Computed values

Within r2SCAN, Sr2YbSbO6 (P21/c) (at 600 K) is found to have a frequency below which heat is carried in 100 nm grains (50%) of 61 cm-1 and a frequency below which heat is carried in 100 nm grains (90%) of 202 cm-1. Within r2SCAN, monoclinic Ag2Cr2RhS6 (C2/m) (temp. 300 K) (remark: metallic, and in good metals electrons carry most of the heat; the lattice part leaves out scattering by electrons, so may be too high) is found to have a lattice thermal conductivity of 4.1 W/(m K), an isotopically pure lattice thermal conductivity of 4.2 W/(m K), a lattice thermal conductivity in 100 nm grains of 2.8 W/(m K), a lattice thermal diffusivity of 2.2 mm²/s, an isochoric heat capacity of 1.84 MJ/(m³ K) and a heat capacity weighted anharmonic linewidth percent of frequency of 4.4.